Relaxed structures from a DFT study of these cases:
- Fe on Ga's site with added H near the interface of Si3N4 on the polar faces of GaN
- Fe on Ga's site near the interface of Si3N4 on the polar faces of GaN

They can include metastable forms and reference structures, such as a clean host or a free molecule. Learned potentials proposed many of the starting structures, and made any amorphous part.

A periodic cell (FeGa74H22N146Si50, charge +1, net moment 5 μB), relaxed in r2SCAN:
293
Lattice="11.4786 0 0 -0.4415 11.4701 0 -0.2932 -0.2245 23.9293" pbc="T T T"
H 7.235 10.314 0.02
N 10.159 1.226 0.445
N 0.03 6.622 0.543
N 9.181 4.395 0.682
N 1.684 0.426 0.846
N 6.991 1.96 0.801
N 3.836 2.707 0.841
N 0.762 3.557 0.835
N 6.127 4.975 0.761
N 2.165 8.853 0.824
N 10.535 9.629 0.78
N 4.301 11.087 0.785
N 3.056 5.768 0.863
N 8.298 7.349 0.923
N 5.257 8.074 0.885
N 7.415 10.403 1.009
Ga 8.737 2.491 1.244
Ga 1.785 7.025 1.349
Ga 10.13 7.832 1.335
Ga 9.23 10.967 1.309
Ga 6.525 0.269 1.447
Ga 0.4 1.672 1.354
Ga 5.688 3.166 1.402
Ga 10.947 4.863 1.406
Ga 7.841 5.55 1.445
Ga 4.752 6.257 1.405
Ga 0.838 10.175 1.378
Ga 3.371 0.896 1.453
Ga 2.58 4.077 1.459
Ga 6.991 8.613 1.54
Ga 3.913 9.334 1.487
N 0.353 1.729 3.338
N 8.794 2.492 3.27
N 10.964 4.813 3.326
N 1.699 7.085 3.338
N 10.101 7.832 3.305
N 9.218 10.928 3.296
N 6.531 0.188 3.403
N 3.47 0.939 3.408
N 5.65 3.25 3.365
N 2.568 3.995 3.404
N 7.868 5.531 3.365
N 4.813 6.311 3.379
N 6.992 8.611 3.448
N 3.904 9.358 3.41
N 0.81 10.113 3.36
Ga 1.678 0.439 3.98
Ga 10.089 1.226 3.985
Ga 7.008 1.988 3.95
Ga 3.898 2.727 4.019
Ga 0.802 3.497 3.987
Ga 9.208 4.257 3.967
Ga 6.095 5.019 4.007
Ga 3.025 5.799 3.971
Ga -0.042 6.579 3.975
Ga 8.329 7.32 3.974
Ga 5.223 8.078 4.049
Ga 2.118 8.854 4.013
Ga 10.526 9.636 3.959
Ga 7.454 10.42 3.998
Ga 4.342 11.149 4.051
N 7.004 1.978 5.929
N 0.812 3.493 5.949
N 9.213 4.266 5.925
N 3.021 5.798 5.942
N -0.047 6.543 5.92
N 8.306 7.32 5.914
N 10.519 9.613 5.94
N 1.684 0.439 5.966
N 10.093 1.208 5.962
N 3.898 2.735 5.974
N 6.104 5.021 5.953
N 5.221 8.092 5.989
N 2.123 8.869 5.972
N 7.459 10.406 5.96
N 4.345 11.15 6
Ga 7.87 5.534 6.544
Ga 10.083 7.801 6.456
Ga 6.563 0.201 6.596
Ga 3.45 0.958 6.605
Ga 0.381 1.72 6.612
Ga 8.757 2.485 6.568
Ga 5.669 3.235 6.582
Ga 2.577 4.018 6.59
Ga 10.982 4.765 6.573
Ga 4.782 6.294 6.59
Ga 1.714 7.077 6.578
Ga 6.998 8.619 6.562
Ga 3.889 9.365 6.61
Ga 0.797 10.134 6.612
Ga 9.22 10.894 6.605
N 10.059 7.693 8.408
N 8.743 2.517 8.528
N 5.667 3.238 8.537
N 10.996 4.771 8.533
N 7.866 5.557 8.488
N 4.791 6.293 8.542
N 1.72 7.098 8.529
N 7 8.64 8.515
N 6.558 0.193 8.565
N 3.475 0.978 8.567
N 0.392 1.725 8.6
N 2.579 4.023 8.555
H 10.304 8.671 8.55
N 3.888 9.36 8.555
N 0.82 10.156 8.606
N 9.221 10.923 8.585
Ga 9.201 4.316 9.123
Ga -0.017 6.555 9.134
Ga 8.281 7.334 9.116
Ga 5.231 8.087 9.139
Ga 10.062 1.301 9.193
Ga 6.983 1.982 9.189
Ga 3.908 2.767 9.217
Ga 0.843 3.518 9.245
Ga 6.121 5.014 9.155
Ga 3.022 5.805 9.197
Ga 2.139 8.859 9.246
Ga 7.447 10.401 9.215
Ga 4.332 11.138 9.18
Ga 1.77 0.496 9.28
Fe 10.691 10.269 9.626
N 9.203 4.353 11.047
N -0.057 6.659 11.046
N 8.361 7.399 11.023
N 10.065 1.242 11.141
N 6.148 4.995 11.107
N 3.007 5.813 11.143
N 5.254 8.054 11.075
N 4.28 11.101 11.116
N 6.996 1.971 11.156
N 3.9 2.767 11.17
N 0.83 3.539 11.24
N 2.148 8.849 11.199
N 7.437 10.409 11.181
N 1.714 0.432 11.259
N 10.569 9.816 11.495
Ga 6.472 0.17 11.728
Ga 8.769 2.583 11.702
Ga 10.963 4.883 11.657
Ga 7.877 5.636 11.719
Ga 4.801 6.259 11.71
Ga 10.1 7.917 11.738
Ga 7.003 8.596 11.712
Ga 5.671 3.229 11.783
Ga 1.682 7.061 11.825
Ga 3.945 9.288 11.762
Ga 3.497 0.977 11.87
Ga 0.356 1.727 11.861
Ga 2.61 4.063 11.932
Ga 9.086 11.044 11.992
Ga 0.983 10.121 12.111
H 3.695 1.105 13.444
H 0.217 1.506 13.392
N 6.11 0.023 13.56
N 8.954 2.952 13.552
N 10.804 5.203 13.584
N 8.089 5.778 13.63
N 5.019 6.105 13.602
N 10.002 7.815 13.629
N 6.991 8.281 13.593
N 1.407 7.137 13.742
N 4.07 8.683 13.749
N 2.956 4.281 13.801
N 5.584 3.138 13.87
N 9.032 -0.001 13.965
H -0.006 4.535 14.003
N 1.599 9.822 13.993
H 6.556 3.393 14.088
Si 9.16 4.577 14.083
H 4.271 9.617 14.14
Si 8.406 7.421 14.156
Si 5.504 7.61 14.202
Si -0.21 6.838 14.274
Si 4.561 4.654 14.364
H 0.457 2.654 14.461
Si 2.401 8.329 14.499
H 9.331 10.975 14.525
Si 5.615 1.346 14.606
Si 6.958 11.183 14.64
Si 8.841 1.732 14.734
N 0.557 3.403 15.149
N 7.267 1.383 15.303
Si 2.181 3.906 15.271
Si 0.903 10.599 15.279
N 1.524 0.806 15.514
N 9.212 4.325 15.747
N 10.675 10.642 15.686
N 3.376 2.737 15.846
N 4.663 0.459 15.911
N 10.108 1.838 15.917
N 5.7 7.647 15.91
N 8.475 7.859 15.859
N 6.591 10.171 15.933
N -0.383 6.787 16.018
N 4.714 4.832 16.092
Si 10.625 3.462 16.179
N 2.811 8.034 16.179
Si -0.097 0.802 16.298
Si 3.026 1.177 16.285
H 9.038 5.106 16.368
N 1.957 5.255 16.398
Si 7.044 8.585 16.451
Si 9.808 7.58 16.906
Si 4.383 7.921 16.912
N 1.291 10.02 16.91
Si 5.273 10.86 16.933
Si 4.543 3.34 16.988
H 6.437 2.067 17.083
Si 3.45 5.391 17.209
Si 0.506 5.75 17.16
Si -0.364 10.191 17.312
N 4.251 9.572 17.536
N 11.081 4.206 17.619
Si 2.515 9.16 17.617
N 5.699 2.359 17.729
H 6.815 6.037 17.839
N 2.596 1.348 17.93
N 10.302 8.909 17.948
N -0.141 0.311 18.013
N 9.401 6.426 18.091
N 4.07 6.692 18.108
N 6.856 0.115 18.18
N 3.496 3.997 18.2
N 7.089 8.761 18.159
H 2.057 0.603 18.345
N 0.609 6.743 18.593
H 8.735 2.134 18.679
Si 7.929 5.982 18.799
Si 2.675 2.725 18.941
Si 7.374 10.354 18.89
N 9.648 2.198 19.124
Si 10.065 3.878 19.058
Si 5.913 1.267 19.161
N 8.358 4.416 19.339
N 2.113 8.841 19.346
Si 10.363 0.677 19.428
Si 10.57 6.504 19.378
N 8.982 10.664 19.51
Si 6.505 8.116 19.727
Si 10.111 9.287 19.655
Si 4.281 6.267 19.834
N 4.979 -0.078 19.957
N 1.302 3.018 19.969
Si 1.609 7.259 19.951
N 3.821 2.288 20.119
N 10.933 4.969 20.08
N 5.431 4.891 20.171
N 2.569 5.85 20.277
N 7.501 6.85 20.251
N 9.901 7.761 20.324
N 4.898 7.914 20.28
N 6.643 9.745 20.325
N 6.405 2.463 20.377
Si 7.118 4.029 20.439
N 2.145 0.31 20.509
Si 1.13 4.644 20.617
N -0.026 9.879 20.606
Si 1.72 10.055 20.592
Si 3.778 0.73 20.799
Si 4.899 3.357 20.76
Si 4.783 9.725 20.811
N 10.991 0.926 21.14
Si 1.133 1.587 21.056
H -0.385 10.693 21.121
Si 8.695 7.362 21.475
H 0.167 8.224 21.528
N 0.707 7.359 21.568
N 3.139 9.867 21.686
Si 7.263 10.085 21.923
N 8.365 0.277 22.148
N 7.363 4.295 22.177
N 0.777 4.82 22.326
N 8.208 8.736 22.328
N 4.514 3.63 22.416
N 9.548 6.016 22.366
N 5.532 10.138 22.413
H 7.561 0.821 22.485
N 4.079 0.931 22.476
Si 9.804 1.251 22.498
N 1.676 2.289 22.54
N 10.121 3.025 22.52
H 5.493 6.117 22.565
Si -0.162 6.227 22.648
Si 8.969 4.386 22.835
Si 5.784 4.718 22.939
Si 3.428 2.397 23.047
Si 0.381 3.341 23.041
Si 4.052 10.82 22.963
H 1.932 8.632 23.731
H 10.17 9.39 23.688
H 7.952 7.28 23.841
H 4.997 7.906 23.794

A periodic cell (FeGa74H22N146Si50, net moment 2 μB), relaxed in r2SCAN:
293
Lattice="11.4786 0 0 -0.4415 11.4701 0 -0.2932 -0.2245 23.9293" pbc="T T T"
H 7.237 10.311 0.017
N 10.16 1.225 0.442
N 0.032 6.621 0.54
N 9.182 4.395 0.68
N 1.687 0.425 0.835
N 6.992 1.958 0.795
N 3.838 2.707 0.838
N 0.764 3.557 0.833
N 6.129 4.972 0.761
N 2.167 8.852 0.822
N 10.538 9.628 0.776
N 4.302 11.086 0.782
N 3.059 5.767 0.853
N 8.3 7.347 0.92
N 5.259 8.073 0.884
N 7.416 10.402 1.006
Ga 8.737 2.489 1.25
Ga 10.132 7.832 1.337
Ga 9.232 10.966 1.312
Ga 0.404 1.67 1.356
Ga 5.691 3.163 1.406
Ga 10.949 4.862 1.409
Ga 7.843 5.549 1.449
Ga 4.751 6.255 1.408
Ga 1.788 7.023 1.351
Ga 0.841 10.175 1.379
Ga 6.527 0.268 1.451
Ga 3.371 0.894 1.454
Ga 2.584 4.079 1.461
Ga 6.993 8.612 1.543
Ga 3.915 9.333 1.489
N 0.356 1.729 3.332
N 8.796 2.49 3.268
N 10.966 4.812 3.325
N 1.7 7.083 3.334
N 10.103 7.831 3.3
N 9.221 10.927 3.292
N 6.533 0.187 3.403
N 3.473 0.938 3.404
N 5.652 3.247 3.366
N 2.571 3.994 3.403
N 7.87 5.53 3.365
N 4.815 6.31 3.378
N 6.995 8.609 3.447
N 3.907 9.358 3.408
N 0.813 10.113 3.354
Ga 1.681 0.44 3.986
Ga 10.094 1.224 3.992
Ga 7.013 1.986 3.961
Ga 3.899 2.724 4.027
Ga 0.805 3.496 3.991
Ga 9.21 4.255 3.974
Ga 6.097 5.018 4.013
Ga 3.026 5.799 3.978
Ga -0.042 6.58 3.981
Ga 8.334 7.319 3.982
Ga 2.12 8.854 4.015
Ga 10.529 9.634 3.965
Ga 7.458 10.418 4.005
Ga 5.226 8.077 4.053
Ga 4.344 11.149 4.059
N 7.009 1.975 5.933
N 0.816 3.495 5.946
N 9.215 4.26 5.926
N 3.023 5.798 5.943
N -0.048 6.545 5.918
N 8.311 7.317 5.913
N 10.524 9.614 5.929
N 1.686 0.444 5.957
N 10.099 1.207 5.956
N 3.9 2.732 5.977
N 6.105 5.018 5.954
N 5.223 8.091 5.989
N 2.127 8.867 5.964
N 7.463 10.403 5.958
N 4.346 11.151 6.004
Ga 7.874 5.532 6.55
Ga 10.088 7.813 6.486
Ga 6.568 0.195 6.606
Ga 3.444 0.955 6.623
Ga 0.385 1.721 6.625
Ga 8.767 2.477 6.585
Ga 5.672 3.23 6.59
Ga 2.579 4.017 6.597
Ga 10.984 4.767 6.579
Ga 4.784 6.294 6.595
Ga 1.71 7.078 6.582
Ga 7.005 8.616 6.568
Ga 3.888 9.364 6.616
Ga 0.799 10.137 6.62
Ga 9.23 10.89 6.624
N 10.04 7.641 8.4
N 8.759 2.499 8.538
N 5.668 3.227 8.542
N 10.999 4.758 8.534
N 7.855 5.532 8.488
N 4.791 6.293 8.544
N 1.714 7.094 8.529
N 7.002 8.628 8.515
N 6.566 0.181 8.569
N 3.461 0.975 8.582
N 0.404 1.742 8.598
N 2.586 4.027 8.558
N 3.883 9.357 8.557
N 0.835 10.173 8.573
N 9.244 10.922 8.574
H 10.255 8.595 8.729
Ga 9.204 4.298 9.124
Ga -0.031 6.547 9.132
Ga 8.28 7.308 9.115
Ga 5.233 8.09 9.14
Ga 10.093 1.254 9.208
Ga 6.998 1.973 9.191
Ga 3.905 2.758 9.219
Ga 0.846 3.515 9.244
Ga 6.116 5.005 9.156
Ga 3.018 5.81 9.197
Ga 2.112 8.868 9.235
Ga 7.487 10.391 9.204
Ga 4.329 11.14 9.178
Ga 1.729 0.472 9.302
Fe 10.722 10.21 9.622
N 9.202 4.363 11.049
N -0.061 6.667 11.047
N 8.361 7.403 11.024
N 6.149 5.005 11.106
N 3.006 5.824 11.144
N 5.255 8.063 11.076
N 4.289 11.108 11.118
N 10.062 1.275 11.155
N 6.997 1.975 11.159
N 3.908 2.784 11.176
N 0.832 3.551 11.242
N 2.142 8.864 11.196
N 7.454 10.412 11.174
N 1.754 0.464 11.307
N 10.571 9.833 11.522
Ga 6.49 0.164 11.716
Ga 8.772 2.592 11.705
Ga 10.962 4.893 11.654
Ga 7.881 5.647 11.716
Ga 4.802 6.267 11.705
Ga 10.104 7.952 11.728
Ga 7.009 8.606 11.707
Ga 5.682 3.241 11.782
Ga 1.675 7.076 11.818
Ga 3.939 9.295 11.753
Ga 3.526 0.996 11.867
Ga 0.356 1.735 11.865
Ga 2.606 4.074 11.926
Ga 9.113 11.057 11.971
Ga 0.967 10.145 12.102
H 0.2 1.538 13.401
N 6.108 -0.016 13.545
H 3.876 1.17 13.467
N 8.939 2.962 13.56
N 10.799 5.205 13.586
N 8.081 5.782 13.632
N 5.012 6.109 13.601
N 9.998 7.812 13.63
N 6.989 8.284 13.593
N 1.403 7.141 13.742
N 4.067 8.682 13.748
N 2.952 4.278 13.801
N 5.582 3.151 13.858
N 9.02 0.012 13.967
H -0.012 4.536 14
N 1.605 9.83 13.998
H 6.552 3.391 14.097
Si 9.151 4.582 14.085
H 4.271 9.62 14.129
Si 8.405 7.423 14.151
Si 5.502 7.613 14.196
Si -0.215 6.841 14.268
Si 4.56 4.653 14.354
Si 5.553 1.321 14.547
H 0.443 2.661 14.454
Si 2.398 8.334 14.494
H 9.32 10.984 14.514
Si 6.948 11.188 14.635
Si 8.813 1.734 14.729
N 0.551 3.399 15.155
N 7.227 1.385 15.277
Si 2.176 3.903 15.268
Si 0.899 10.6 15.278
N 1.513 0.808 15.514
N 10.671 10.64 15.689
N 3.369 2.731 15.845
N 9.207 4.337 15.752
N 4.642 0.441 15.903
N 10.087 1.84 15.92
N 5.697 7.646 15.909
N 8.472 7.861 15.859
N 6.586 10.172 15.933
N -0.383 6.789 16.019
N 4.711 4.827 16.087
Si 10.614 3.462 16.177
N 2.807 8.036 16.18
Si -0.112 0.805 16.289
Si 3.017 1.171 16.285
H 9.047 5.123 16.368
N 1.955 5.251 16.4
Si 7.04 8.586 16.445
Si 9.807 7.583 16.901
Si 4.38 7.921 16.909
N 1.29 10.028 16.915
Si 5.266 10.859 16.922
Si 4.54 3.333 16.979
H 6.412 2.042 17.054
Si 3.451 5.387 17.204
Si 0.503 5.75 17.156
Si -0.365 10.196 17.312
N 4.251 9.569 17.541
N 11.075 4.206 17.618
Si 2.514 9.16 17.613
N 5.693 2.347 17.717
H 6.812 6.039 17.837
N 2.592 1.346 17.932
N 10.303 8.911 17.948
N -0.148 0.315 18.011
N 9.399 6.431 18.09
N 4.07 6.689 18.106
N 6.856 0.113 18.175
N 3.498 3.993 18.197
N 7.088 8.76 18.157
H 2.047 0.604 18.345
N 0.607 6.742 18.593
H 8.741 2.134 18.659
Si 7.928 5.984 18.795
Si 2.672 2.725 18.937
Si 7.372 10.353 18.884
N 9.641 2.199 19.128
Si 10.062 3.879 19.055
Si 5.915 1.266 19.151
N 8.355 4.419 19.336
N 2.111 8.839 19.345
Si 10.36 0.679 19.427
Si 10.568 6.505 19.375
N 8.979 10.664 19.511
Si 6.503 8.117 19.722
Si 10.111 9.288 19.653
Si 4.279 6.267 19.829
Si 1.607 7.258 19.948
N 4.978 -0.074 19.953
N 1.296 3.018 19.964
N 3.81 2.293 20.125
N 10.929 4.97 20.079
N 5.429 4.893 20.169
N 7.5 6.852 20.249
N 2.567 5.85 20.275
N 9.901 7.762 20.323
N 4.896 7.915 20.278
N 6.64 9.746 20.321
N 6.4 2.465 20.368
Si 7.115 4.029 20.436
N 2.144 0.309 20.51
Si 1.125 4.644 20.614
N -0.027 9.88 20.606
Si 1.719 10.054 20.59
Si 3.777 0.733 20.797
Si 4.896 3.359 20.756
Si 4.782 9.728 20.807
N 10.99 0.927 21.139
Si 1.131 1.588 21.054
H -0.385 10.695 21.119
Si 8.694 7.362 21.473
H 0.167 8.224 21.527
N 0.707 7.359 21.567
N 3.139 9.867 21.683
Si 7.262 10.086 21.919
N 8.363 0.278 22.148
N 7.364 4.292 22.173
N 0.775 4.82 22.322
N 8.206 8.738 22.323
N 4.516 3.629 22.414
N 9.546 6.016 22.363
N 5.531 10.139 22.408
H 7.563 0.817 22.501
N 4.08 0.931 22.474
Si 9.804 1.25 22.501
N 1.677 2.292 22.536
N 10.122 3.025 22.518
H 5.497 6.113 22.564
Si -0.163 6.227 22.649
Si 8.969 4.386 22.834
Si 5.786 4.714 22.941
Si 3.429 2.397 23.046
Si 0.382 3.342 23.041
Si 4.052 10.82 22.962
H 1.935 8.63 23.729
H 10.172 9.39 23.684
H 7.952 7.275 23.838
H 4.998 7.902 23.794

A periodic cell (FeGa74H22N146Si50, charge -2, net moment 2 μB), relaxed in r2SCAN:
293
Lattice="11.4786 0 0 -0.4415 11.4701 0 -0.2932 -0.2245 23.9293" pbc="T T T"
H 7.223 10.309 0.011
N 10.163 1.219 0.426
N 0.035 6.623 0.525
N 9.178 4.395 0.669
N 1.685 0.422 0.818
N 6.985 1.955 0.777
N 3.833 2.705 0.832
N 0.76 3.556 0.825
N 6.128 4.967 0.758
N 3.059 5.764 0.839
N 2.165 8.849 0.816
N 10.534 9.626 0.768
N 4.298 11.083 0.774
N 8.295 7.346 0.911
N 5.255 8.068 0.877
N 7.409 10.399 0.998
Ga 8.731 2.482 1.257
Ga 10.131 7.829 1.338
Ga 9.228 10.965 1.313
Ga 0.398 1.665 1.353
Ga 5.689 3.156 1.413
Ga 10.943 4.862 1.412
Ga 4.747 6.252 1.413
Ga 1.787 7.019 1.351
Ga 0.836 10.175 1.378
Ga 6.525 0.27 1.456
Ga 3.365 0.892 1.456
Ga 2.579 4.08 1.463
Ga 7.844 5.549 1.452
Ga 6.989 8.609 1.543
Ga 3.912 9.331 1.488
N 0.352 1.728 3.324
N 8.786 2.493 3.268
N 10.961 4.811 3.326
N 1.696 7.078 3.327
N 10.099 7.832 3.295
N 0.81 10.113 3.346
N 9.213 10.928 3.285
N 6.525 0.189 3.401
N 3.468 0.938 3.399
N 5.647 3.245 3.367
N 2.567 3.993 3.4
N 7.865 5.531 3.365
N 4.81 6.307 3.377
N 6.989 8.607 3.442
N 3.906 9.358 3.402
Ga 1.675 0.44 3.99
Ga 10.086 1.225 3.993
Ga 7.009 1.985 3.977
Ga 3.893 2.721 4.035
Ga 0.798 3.494 3.997
Ga 9.205 4.253 3.985
Ga 6.095 5.016 4.019
Ga 3.02 5.797 3.986
Ga -0.048 6.581 3.984
Ga 8.332 7.321 3.988
Ga 2.117 8.851 4.012
Ga 10.522 9.638 3.968
Ga 7.453 10.419 4.01
Ga 5.222 8.077 4.057
Ga 4.337 11.149 4.066
N 1.681 0.448 5.949
N 10.095 1.209 5.948
N 7.005 1.974 5.943
N 0.813 3.499 5.949
N 9.213 4.261 5.936
N 3.021 5.795 5.947
N -0.052 6.551 5.92
N 8.309 7.318 5.915
N 10.519 9.621 5.921
N 3.896 2.728 5.984
N 6.103 5.017 5.959
N 5.22 8.089 5.989
N 2.131 8.86 5.951
N 7.449 10.402 5.953
N 4.334 11.152 6.008
Ga 10.086 7.828 6.492
Ga 6.559 0.192 6.617
Ga 3.428 0.952 6.644
Ga 0.377 1.72 6.629
Ga 8.769 2.472 6.599
Ga 5.668 3.228 6.601
Ga 2.575 4.015 6.606
Ga 10.982 4.773 6.588
Ga 7.874 5.534 6.559
Ga 4.781 6.294 6.602
Ga 1.708 7.081 6.587
Ga 7.001 8.618 6.574
Ga 3.884 9.363 6.623
Ga 0.8 10.134 6.618
Ga 9.218 10.892 6.646
N 10.032 7.665 8.403
N 10.998 4.78 8.544
N 7.855 5.537 8.498
N 1.719 7.09 8.533
N 6.998 8.625 8.52
N 0.915 10.164 8.526
N 6.539 0.186 8.578
N 3.434 0.979 8.605
N 0.395 1.758 8.595
N 8.763 2.502 8.551
N 5.663 3.229 8.553
N 2.584 4.028 8.569
N 4.79 6.293 8.551
N 3.9 9.351 8.565
N 9.196 10.932 8.558
H 10.22 8.626 8.751
Ga 9.206 4.296 9.125
Ga -0.035 6.579 9.138
Ga 8.281 7.316 9.118
Ga 5.239 8.092 9.144
Ga 10.101 1.198 9.204
Ga 7.002 1.971 9.19
Ga 3.898 2.753 9.225
Ga 0.836 3.517 9.243
Ga 6.117 5.007 9.158
Ga 3.016 5.81 9.2
Ga 2.116 8.873 9.231
Ga 7.489 10.402 9.189
Ga 4.31 11.145 9.178
Ga 1.675 0.441 9.322
Fe 10.837 10.161 9.669
N 8.368 7.409 11.032
N 9.203 4.368 11.056
N 6.155 5.016 11.11
N -0.059 6.672 11.058
N 5.26 8.068 11.087
N 4.291 11.115 11.129
N 10.066 1.281 11.159
N 6.999 1.977 11.167
N 3.919 2.796 11.193
N 0.833 3.557 11.249
N 3.009 5.829 11.152
N 2.149 8.87 11.205
N 7.457 10.414 11.172
N 1.772 0.488 11.366
Ga 10.964 4.899 11.647
N 10.576 9.84 11.611
Ga 6.501 0.161 11.712
Ga 8.778 2.591 11.698
Ga 7.888 5.654 11.713
Ga 4.804 6.274 11.704
Ga 10.116 7.979 11.729
Ga 7.017 8.614 11.707
Ga 5.696 3.254 11.785
Ga 1.677 7.087 11.815
Ga 3.94 9.301 11.753
Ga 3.541 1.009 11.857
Ga 0.352 1.741 11.875
Ga 2.604 4.079 11.924
Ga 9.128 11.052 11.947
Ga 0.956 10.155 12.093
H 0.163 1.578 13.416
N 6.105 -0.049 13.54
H 4.007 1.229 13.524
N 8.933 2.962 13.563
N 10.8 5.199 13.59
N 8.077 5.778 13.638
N 5.007 6.114 13.605
N 9.999 7.796 13.64
N 6.993 8.281 13.6
N 2.955 4.275 13.806
N 1.408 7.138 13.75
N 4.073 8.678 13.76
N 5.593 3.177 13.854
N 9.004 0.022 13.977
H -0.011 4.528 13.993
N 1.627 9.827 14.011
H 6.559 3.406 14.108
Si 9.15 4.579 14.082
Si 8.408 7.417 14.15
H 4.276 9.62 14.13
Si 5.505 7.615 14.195
Si 4.568 4.652 14.347
Si -0.213 6.835 14.266
H 0.44 2.662 14.447
Si 5.49 1.301 14.496
Si 2.404 8.333 14.496
H 9.308 10.988 14.504
Si 6.936 11.196 14.637
Si 8.792 1.73 14.725
N 0.554 3.39 15.163
N 7.197 1.388 15.263
Si 2.179 3.896 15.267
Si 0.908 10.594 15.277
N 1.512 0.804 15.511
N 10.677 10.632 15.686
N 3.369 2.721 15.847
N 9.207 4.337 15.753
N 4.628 0.419 15.909
N 10.076 1.837 15.919
N 5.7 7.641 15.912
N 8.473 7.858 15.863
N 6.583 10.172 15.936
N -0.379 6.784 16.022
N 4.713 4.822 16.085
Si 10.611 3.456 16.172
N 2.809 8.028 16.189
Si -0.118 0.801 16.273
Si 3.016 1.161 16.286
H 9.061 5.13 16.362
N 1.958 5.243 16.404
Si 7.042 8.586 16.44
Si 9.812 7.582 16.898
Si 4.384 7.915 16.91
N 1.297 10.032 16.924
Si 5.26 10.854 16.918
H 6.396 2.018 17.025
Si 4.543 3.327 16.97
Si 3.457 5.381 17.201
Si 0.505 5.744 17.154
Si -0.36 10.197 17.309
N 4.256 9.56 17.55
N 11.073 4.202 17.614
Si 2.518 9.155 17.612
N 5.696 2.338 17.705
H 6.817 6.039 17.83
N 2.586 1.344 17.931
N 10.31 8.91 17.946
N -0.152 0.316 18.001
N 9.402 6.431 18.09
N 4.076 6.681 18.106
N 6.859 0.11 18.172
N 3.506 3.987 18.194
N 7.092 8.757 18.155
H 2.034 0.607 18.343
H 8.745 2.132 18.628
N 0.61 6.736 18.591
Si 7.93 5.985 18.79
Si 2.674 2.724 18.932
Si 7.373 10.351 18.88
Si 10.06 3.878 19.048
Si 5.92 1.265 19.141
N 9.634 2.198 19.117
N 8.354 4.418 19.329
N 2.113 8.834 19.343
Si 10.361 0.681 19.416
Si 10.571 6.503 19.374
N 8.98 10.663 19.503
Si 10.112 9.288 19.648
Si 6.505 8.117 19.72
Si 4.282 6.264 19.826
N 4.978 -0.072 19.945
Si 1.61 7.254 19.945
N 1.296 3.019 19.953
N 3.808 2.292 20.121
N 10.927 4.966 20.073
N 5.43 4.89 20.161
N 7.5 6.85 20.244
N 2.571 5.846 20.271
N 9.901 7.762 20.318
N 4.899 7.911 20.276
N 6.64 9.746 20.315
N 6.399 2.466 20.357
Si 7.115 4.029 20.431
N 2.145 0.307 20.503
Si 1.123 4.64 20.61
N -0.025 9.88 20.599
Si 1.721 10.052 20.585
Si 3.777 0.731 20.792
Si 4.896 3.357 20.752
Si 4.783 9.731 20.802
Si 1.13 1.588 21.044
N 10.992 0.928 21.116
H -0.382 10.7 21.108
Si 8.696 7.36 21.47
H 0.171 8.219 21.519
N 0.709 7.353 21.554
N 3.14 9.867 21.673
Si 7.261 10.089 21.915
N 8.363 0.278 22.135
N 7.363 4.29 22.165
N 0.773 4.816 22.314
N 8.204 8.738 22.309
N 4.516 3.626 22.407
N 9.546 6.014 22.351
N 5.529 10.142 22.398
H 7.57 0.813 22.511
N 4.079 0.93 22.466
Si 9.813 1.241 22.503
N 1.677 2.293 22.523
N 10.122 3.023 22.504
H 5.497 6.102 22.555
Si -0.162 6.227 22.648
Si 8.969 4.381 22.831
Si 5.787 4.707 22.945
Si 3.426 2.395 23.044
Si 0.378 3.338 23.037
Si 4.051 10.82 22.962
H 1.932 8.628 23.724
H 10.173 9.392 23.676
H 7.945 7.27 23.83
H 4.993 7.894 23.786
